Relaxed structures from a DFT study of gaseous P(NH2)(NHtBu)2; name: aminobis(tert-butylamino)phosphine

They can include metastable forms and fragments. An ion may have rearranged or come apart. Learned potentials proposed many of the starting structures.

The neutral form of P(NH2)(NHtBu)2 (8 C, 22 H, 3 N and 1 P atoms, singlet), relaxed in ωB97X-D3(BJ):
34
pbc="F F F"
P -1.037 -0.672 -0.28
N -1.693 -2.213 0.196
H -2.08 -2.708 -0.6
H -2.433 -2.088 0.879
C 0.302 0.485 -2.846
C 1.082 -0.598 -2.093
C 1.697 -1.577 -3.101
C 2.195 0.049 -1.253
N 0.161 -1.374 -1.244
H -0.103 1.243 -2.16
H -0.54 0.042 -3.398
H 0.967 0.992 -3.563
H 0.911 -2.032 -3.724
H 2.233 -2.388 -2.579
H 2.418 -1.065 -3.758
H 2.902 0.604 -1.891
H 2.763 -0.721 -0.704
H 1.769 0.74 -0.511
H 0.619 -2.165 -0.801
C -0.669 2.157 1.208
C -0.76 0.863 2.025
C -2.204 0.651 2.511
C 0.184 0.952 3.229
N -0.307 -0.27 1.198
H -1.322 2.112 0.324
H -0.976 3.021 1.82
H 0.364 2.321 0.865
H -2.284 -0.285 3.087
H -2.892 0.59 1.652
H -2.54 1.48 3.156
H 1.222 1.098 2.894
H -0.095 1.793 3.884
H 0.141 0.028 3.83
H 0.008 -1.063 1.746

The cation of P(NH2)(NHtBu)2 (8 C, 22 H, 3 N and 1 P atoms, charge +1, doublet), relaxed in ωB97X-D3(BJ):
34
pbc="F F F"
P -0.544 -1.013 0.036
N -1.13 -2.411 0.676
H -1.766 -2.98 0.133
H -1.252 -2.476 1.678
C 1.003 0.819 -1.843
C 1.36 -0.661 -1.968
C 0.755 -1.256 -3.243
C 2.878 -0.857 -1.94
N 0.812 -1.4 -0.79
H 1.429 1.267 -0.933
H -0.088 0.977 -1.842
H 1.408 1.365 -2.707
H -0.339 -1.124 -3.257
H 0.978 -2.332 -3.321
H 1.172 -0.761 -4.133
H 3.338 -0.352 -2.803
H 3.141 -1.925 -1.999
H 3.315 -0.44 -1.02
H 1.059 -2.383 -0.757
C -1.008 2.304 1.074
C -1.081 1.003 1.881
C -2.505 0.448 1.88
C -0.587 1.223 3.314
N -0.163 -0.004 1.266
H -1.365 2.149 0.044
H -1.635 3.078 1.54
H 0.024 2.686 1.033
H -2.583 -0.474 2.475
H -2.865 0.247 0.856
H -3.186 1.19 2.321
H 0.448 1.599 3.322
H -1.218 1.969 3.818
H -0.623 0.288 3.893
H 0.82 0.239 1.315

The neutral form of P(NHtBu)2 (8 C, 20 H, 2 N and 1 P atoms, doublet), relaxed in ωB97X-D3(BJ):
31
pbc="F F F"
P 1.296 -0.767 -0.387
C 0.48 1.685 1.965
C 0.858 0.215 2.215
C 2.373 0.092 2.414
C 0.127 -0.311 3.455
N 0.452 -0.613 1.073
H 0.988 2.058 1.061
H -0.606 1.785 1.814
H 0.771 2.321 2.816
H 2.922 0.473 1.54
H 2.659 -0.96 2.567
H 2.688 0.675 3.293
H -0.966 -0.253 3.319
H 0.388 0.286 4.344
H 0.396 -1.361 3.646
H -0.527 -0.861 1.035
C -1.925 -1.242 -2.843
C -0.807 -0.402 -2.216
C -1.413 0.705 -1.35
C 0.064 0.219 -3.319
N -0.009 -1.313 -1.358
H -1.505 -2.058 -3.454
H -2.557 -1.689 -2.06
H -2.559 -0.624 -3.499
H -0.626 1.304 -0.868
H -2.055 0.279 -0.563
H -2.025 1.379 -1.97
H -0.525 0.887 -3.968
H 0.886 0.802 -2.874
H 0.507 -0.569 -3.951
H 0.251 -2.142 -1.877

The cation of P(NHtBu)2 (8 C, 20 H, 2 N and 1 P atoms, charge +1, singlet), relaxed in ωB97X-D3(BJ):
31
pbc="F F F"
P 0.193 -0.051 0.514
C 2.943 -1.12 0.406
C 2.348 -0.926 -0.988
C 2.241 -2.262 -1.727
C 3.163 0.09 -1.793
N 0.955 -0.377 -0.867
H 3.961 -1.522 0.304
H 2.362 -1.839 1.005
H 3.016 -0.17 0.959
H 1.641 -2.985 -1.154
H 1.782 -2.132 -2.721
H 3.244 -2.687 -1.877
H 3.224 1.055 -1.267
H 4.185 -0.287 -1.944
H 2.719 0.258 -2.788
H 0.512 -0.228 -1.768
C -3.56 0.032 0.679
C -2.355 0.931 0.968
C -2.662 2.393 0.635
C -1.9 0.785 2.419
N -1.25 0.492 0.049
H -3.871 0.108 -0.375
H -4.413 0.34 1.302
H -3.331 -1.021 0.903
H -2.958 2.508 -0.42
H -3.496 2.75 1.256
H -1.788 3.035 0.827
H -1.025 1.416 2.642
H -1.662 -0.26 2.673
H -2.717 1.107 3.08
H -1.501 0.565 -0.932

The anion of P(NHtBu)2 (8 C, 20 H, 2 N and 1 P atoms, charge -1, singlet), relaxed in ωB97X-D3(BJ):
31
pbc="F F F"
P 0.625 1.395 0.76
C 0.036 -0.418 3.505
C -0.188 -0.997 2.094
C 0.119 -2.502 2.103
C -1.649 -0.777 1.685
N 0.678 -0.36 1.095
H -0.651 -0.857 4.253
H 1.073 -0.605 3.833
H -0.119 0.673 3.464
H 1.174 -2.68 2.375
H -0.051 -2.929 1.101
H -0.513 -3.041 2.832
H -1.836 0.307 1.617
H -1.836 -1.225 0.695
H -2.344 -1.222 2.419
H 1.624 -0.706 1.184
C 1.392 2.075 -2.413
C 0.231 1.134 -2.068
C -0.906 1.336 -3.082
C 0.721 -0.324 -2.146
N -0.286 1.492 -0.74
H 2.143 2.017 -1.61
H 1.857 1.803 -3.378
H 1.033 3.116 -2.467
H -1.275 2.374 -3.036
H -1.751 0.661 -2.856
H -0.57 1.124 -4.112
H -0.089 -1.019 -1.868
H 1.537 -0.478 -1.425
H 1.077 -0.575 -3.163
H -1.253 1.208 -0.651

The neutral form of P(NH2)(NHtBu) (4 C, 12 H, 2 N and 1 P atoms, doublet), relaxed in ωB97X-D3(BJ):
19
pbc="F F F"
P 0.733 2.001 -0.622
N 2.395 2.116 -1.021
H 2.709 1.528 -1.784
H 2.722 3.065 -1.14
C -0.836 0.027 1.609
C -0.407 -0.405 0.197
C -1.549 -0.162 -0.797
C -0.031 -1.891 0.197
N 0.781 0.347 -0.24
H -1.092 1.098 1.625
H -0.018 -0.137 2.329
H -1.715 -0.545 1.951
H -2.424 -0.771 -0.523
H -1.235 -0.432 -1.817
H -1.858 0.894 -0.804
H -0.882 -2.509 0.523
H 0.808 -2.082 0.886
H 0.271 -2.212 -0.812
H 1.628 0.069 0.243

The cation of P(NH2)(NHtBu) (4 C, 12 H, 2 N and 1 P atoms, charge +1, singlet), relaxed in ωB97X-D3(BJ):
19
pbc="F F F"
P 0.207 -1.335 -1.686
N -0.071 -2.93 -1.662
H -0.37 -3.493 -0.875
H 0.061 -3.45 -2.521
C 1.043 0.544 1.442
C 0.015 0.561 0.308
C -1.37 0.973 0.813
C 0.474 1.46 -0.838
N -0.105 -0.856 -0.191
H 2.032 0.228 1.079
H 1.138 1.554 1.868
H 0.731 -0.132 2.254
H -1.325 1.991 1.227
H -2.109 0.963 -0.002
H -1.718 0.302 1.615
H 1.463 1.165 -1.224
H -0.249 1.471 -1.669
H 0.562 2.491 -0.466
H -0.409 -1.506 0.527

The anion of P(NH2)(NHtBu) (4 C, 12 H, 2 N and 1 P atoms, charge -1, singlet), relaxed in ωB97X-D3(BJ):
19
pbc="F F F"
P 0.584 -1.342 -1.925
N 1.632 -2.557 -1.169
H 1.115 -3.337 -0.78
H 2.229 -2.182 -0.441
C 1.06 0.444 0.787
C -0.334 0.399 0.15
C -0.5 1.607 -0.792
C -1.404 0.457 1.25
N -0.479 -0.876 -0.567
H 1.234 1.403 1.306
H 1.811 0.317 -0.01
H 1.173 -0.382 1.508
H -1.514 1.613 -1.23
H 0.228 1.512 -1.614
H -0.341 2.57 -0.27
H -1.338 1.394 1.832
H -1.287 -0.397 1.937
H -2.416 0.403 0.809
H -1.453 -1.044 -0.781
